Computed values

Crystal  Space group  Case  Functional  Remark  Highest Γ-point phonon frequency [cm-1]
CrC2  P6/mmm  in the CrB2 lattice  HISS  doubtful; without LO-TO splitting  441
Al4NPAs2  P-42m  +2% equibiaxial strain in (001)  DFT (PBEsol)  without LO-TO splitting  484
BaTiN2  I-42d  -  DFT (r2SCAN)  without LO-TO splitting  855
Cd4MnSe2Te3  Imm2  -  DFT (r2SCAN)  not the ground state; without LO-TO splitting  198